Compound, Space group, Case, Method, Remark, Result
CuHg₂AlS₄ (copper mercury aluminum sulfide), "I-4, No. 82", -, HSE06, -, calculated smallest direct gap 1.405 eV; mh* (harmonic average over directions) 0.413 m_0
Ba3MoO6, C2/m, +2% biaxial strain in the (010) plane, r²SCAN, -, lattice constant a 10.71 angstrom; unit cell dimension b 5.975 angstrom; c lattice constant 6.442 angstrom; density 5.825 g cm⁻³; average nearest-neighbour interatomic distance 2.145 angstrom; distance from barium to the closest atom in its first coordination shell 2.590 angstrom
ordered Sn₀.₅Ge₀.₅S₀.₇₅Se₀.₂₅, "Cm, No. 8", -, r²SCAN, doubtful: it relaxed to a cell whose proportions differ from the given one's by over 8%, electron effective mass m* 0.23 m_0
Na3PO4, I-42m, -, WC, -, calculated smallest direct gap 4.189 eV